First-principles data

crystal, space group, method, result
YScB12, P4/mmm, DFT-r2SCAN, B–B nearest-neighbor distance 1.61 Å; Sc–B nearest-neighbor distance 2.99 Å; Y–B nearest-neighbor distance 3.00 Å
Ca2Pd4As3, I-4m2, DFT-r2SCAN, Pd–As nearest-neighbor distance 2.38 Å; Ca–As nearest-neighbor distance 3.17 Å
Lu3Co, Pnma, DFT-r2SCAN, Lu–Co nearest-neighbor distance 2.57 Å
C17H15ClO5, P-1, r2SCAN+rVV10, C–H nearest-neighbor distance 1.08 Å; C–O nearest-neighbor distance 1.22 Å; C–C nearest-neighbor distance 1.38 Å; C–Cl nearest-neighbor distance 1.73 Å
Au3InGaSb, P21/m, DFT-r2SCAN, Au–Ga nearest-neighbor distance 2.62 Å; Au–Sb nearest-neighbor distance 2.79 Å; Au–In nearest-neighbor distance 2.81 Å
C14H17NO5, P2_1, r2SCAN+rVV10, C–H nearest-neighbor distance 1.08 Å; C–O nearest-neighbor distance 1.21 Å; O–N nearest-neighbor distance 1.22 Å; C–C nearest-neighbor distance 1.39 Å
Ba2CuHfS5, Cmc2_1, r2SCAN+rVV10, Cu–S nearest-neighbor distance 2.21 Å; Hf–S nearest-neighbor distance 2.47 Å; Ba–S nearest-neighbor distance 3.04 Å
Ba2Pd2In, Fdd2, DFT-r2SCAN, Pd–In nearest-neighbor distance 2.74 Å; Ba–Pd nearest-neighbor distance 3.33 Å